Compound	System	Functional	Remark	Result
α-quartz silicon(IV) oxide	C$_{Si}$-Li$_{i}$ pair, in its lowest form at each charge	HSE	not checked against measurements	relaxation volume in charge state -1 with the Fermi level at the valence band maximum 19.8 Å^3; charge-state -1 relaxation volume, Fermi level pinned to the conduction band edge 3.0 Å^3; formation energy shift per percent of tensile biaxial (001) strain, q = -1, at E$_{F}$ = E$_{V}$ -155 meV/%; rate of change of the formation energy with uniaxial-stress tensile strain along [100], q = -1, Fermi energy at the valence band edge, lowest value over orientations -94 meV/%; formation energy change per unit tensile strain under [100] uniaxial stress, highest value over orientations, q = -1, E$_{F}$ at the valence band maximum -42 meV/%
4H-carborundum	vanadium incorporated on the Si sublattice next to H in an interstitial position, 4H polytype, charge -1, spin 1/2, on the hexagonal site of Si, about Cs symmetry, nucleus: Si with 4 C at 1.84 to 1.89 Å, 3.13 Å from the atom with the most spin, mean of 2 alike	r2SCAN on HSE06 geometries	the isotropic part lacks core polarization	²⁹Si isotropic hyperfine coupling constant -22.5 MHz; ²⁹Si anisotropic hyperfine parameter b (with A∥ = a + 2b) -1.40 MHz
SiCl$_{3}$CH$_{3}$* dissociation to CH$_{3}$* + SiCl$_{3}$* on Mo$_{5}$Si$_{3}$(110)-Si	-	harmonic transition-state theory on optB88-vdW//rev-vdW-DF2	the same calculation in rev-vdW-DF2 missed its lab check on barriers; a lower path, on which other bonds change too, may exist; only an estimate, as no saddle converged	decadic logarithm of the forward rate coefficient in s⁻¹ at 200 °C -2.2; decadic logarithm of the forward rate coefficient in s⁻¹ at 300 °C 0.3; decadic logarithm of the forward rate coefficient in s⁻¹ at 400 °C 2.0; log10 k$_{b}$ (s⁻¹ per site, unit coverages) at 300 °C -3.6; base-10 logarithm of the reactive sticking coefficient at 300 °C -11.6
rhombohedral aluminium trifluoride	vanadium incorporated on the Al sublattice	HSE	less sure for a partly filled d or f shell; the carriers may be the host's own; a charge may not be stable; the host's gap may be too narrow; this method missed its lab check	(+/2+) charge transition level above the VBM 1.09 eV; (+/2+) charge transition level below the CBM 9.45 eV
pristine Ru(0001)	band of the umbrella of CH3 bonded to N (one mode per cell) at the reacting site after the step NMe2* → NMe* + CH3* (earlier: NMe2 is adsorbed alone), 1.0 nm² cell	GGA-PBEsol	not checked against measurements; the product may have lower forms	out-of-plane IR intensity per cell 5.0 km/mol
amorphous 2:1:2 indium-gallium-zinc oxide	Zn atom (bonded to 4 O at 1.94 to 2.03 Å), defect-free, quenched sample 5	LAK on r2SCAN geometries	such values missed their lab check; a learned potential made the glass	⁶⁷Zn quadrupole coupling constant (C_Q) 26.8 MHz
[Hf(C$_{4}$H$_{3}$O$_{5}$)(OH)(H$_{2}$O)$_{3}$](aq)	capped octahedral, singlet, ligand bound by 1 alcohol O and 2 carboxyl O; ligand, in any protonation state: L-malate	B3LYP-D4/C-PCM with 12 explicit outer waters	-	d$_{mean}$(Hf–O_alc) 2.073 Å; mean Hf–O_carboxyl distance 2.205 Å; average hafnium–hydroxide bond distance 2.089 Å; mean Hf–O(water) bond distance 2.217 Å; number of solute–outer water hydrogen bonds with the solute as donor 6; number of H-bonds accepted by the solute from the outer waters 7
OH-terminated amorphous InGaZnO$_{4}$ (6.9 OH nm⁻²)	surface O atom (bonded to Zn and Ga, and to Ta of the adsorbate; 0.5 Å below the adsorbate-free surface's top heavy atom) beside the adsorbed product of the step O-H* + O-Ta(NMe2)4* → (O)2Ta(NMe2)3* + HNMe2 (earlier: Ta(NMe2)5 binds at O-H and loses NMe2 as HNMe2), coverage 0.86 per nm²	PBEsol ΔSCF on r2SCAN+rVV10 geometries	its lab check passed, but had no case like this; one small patch, and a learned potential made the glass; the surface is metastable, as it has a lower form; the product may have lower forms	O 1s BE (vs. E$_{vac}$ of the adsorbate-free surface, one-point calibration to experiment) 535.74 eV; XPS chemical shift of O 1s from the substrate component 1.09 eV
magnesium monoxide (MgO)	Ti$_{Mg}$-V$_{Mg}$ pair, charge -2, spin 1, about C2v symmetry, nucleus: O with 5 Mg at 2.07 to 2.13 Å and 1 Ti at 2.21 Å, 2.21 Å from the atom with the most spin, mean of 2 alike	r2SCAN on HSE06 geometries	-	¹⁷O nuclear quadrupole coupling e²Qq/h -0.34 MHz; site spin magnetisation (Voronoi-cell integration) 0.029 electrons
amorphous 2:2:1 indium-gallium-zinc oxide	O atom (neighbours Zn at 1.94 Å (which has 4 O), Zn at 1.97 Å (5 O), In at 2.04 Å (6 O)), defect-free, quenched sample 8, 1 eV broadening, energy scale calibrated to ZnO's measured peak	r2SCAN with half a core hole	such values missed their lab check; a learned potential made the glass	O K-edge absorption threshold (taken at a cross-section of 0.25 Mb) 531.10 eV; center of mass of the O K-edge XAS spectrum between 528 and 548 eV 538.86 eV; photon energy of the 1st of 5 absorption maxima at the oxygen K edge 533.7 eV; E$_{peak}$ (O K-edge XAS, 2nd of 5 peaks) 535.7 eV; position of the 3rd of 5 oxygen K-edge X-ray absorption peaks 539.2 eV; location of the 4th of 5 maxima in the O K-edge absorption cross-section 544.0 eV
(0001) surface of LaF$_{3}$	ligand transfer F* + AlCl3 → Cl* + AlFCl2, which hands Cl to a top La atom (originally bonded to 9 F), 1.33 nm² cell	HSE06-D3(BJ)//r2SCAN+rVV10	r2SCAN+rVV10 missed its lab check on barriers; a higher saddle may lie on the way; a lower path may exist	intrinsic barrier from the adsorbed state 0.88 eV; E$_{TS}$ relative to the separated reactants -1.54 eV; backward barrier from the adsorbed product state 1.52 eV; max_(i<j) (E$_{j}$ − E$_{i}$) along the reaction path, including desorption 2.60 eV
bare NiSi(010), in the setting Pnma, whose b is the shortest axis	F atom (in F2S; bonded to S; F-S 1.62 Å) of reacted SF4 (split into F2S (on Ni) and 2 × F (on Si)), coverage 0.89 per nm²	RPBE ΔSCF on r2SCAN+rVV10 geometries	not checked against measurements; the thin slab distorts; the surface is metastable, as it has a lower form; other products may be lower	ΔE$_{B}$(F 1s) + Φ(adsorbate-free surface), relative to the average over 4 F bonded to S in gaseous SF$_{4}$ -4.00 eV
Si vacancy with added 2 H near the interface of pseudomorphic Si0.75Ge0.25 on Si(001)	3.4 Å into the Si from interface 1	HSE	one site in one model	total spin magnetisation in charge state -1 1 μ_B; largest atomic Hirshfeld spin population, on Si, charge state -1 0.23 μ_B
amorphous In2O3	In atom (bonded to 5 O; 2.68 Å from the defect) at interstitial H (charge +1; as a hydroxyl; nearest metals In at 2.6 Å, In at 2.7 Å, In at 2.8 Å, In at 2.9 Å and In at 2.9 Å)	HSE06 on r2SCAN geometries	such values missed their lab check, which had only other elements; a learned potential made the glass	¹¹⁵In NQCC (C_Q) -127 MHz
monoclinic (P21/c) Hf0.5Zr0.5O2 with Ba on 3.12% of the cation sites and compensating vacancies on 1.56% of the O sites	clamped to the polar phase's (001) plane at +3% biaxial strain, in its own lowest orientation, one quasi-random Zr16Hf15BaO63 cell	HSE06 on r2SCAN+rVV10 geometries	not checked against measurements	film energy relative to the polar orthorhombic phase (Pca2_1) film -102.2 meV per formula unit
antipolar orthorhombic (Pbca) HfO2 with Ce on 12.5% of the cation sites	clamped to the polar phase's (111) plane at +2% biaxial strain, in its own lowest orientation, one quasi-random Hf28Ce4O64 cell	r2SCAN+rVV10	not checked against measurements	shortest lattice parameter of the pseudocubic cell 5.109 Å; intermediate axis length of the pseudocubic unit cell 5.143 Å; largest of the three pseudocubic cell lengths 5.303 Å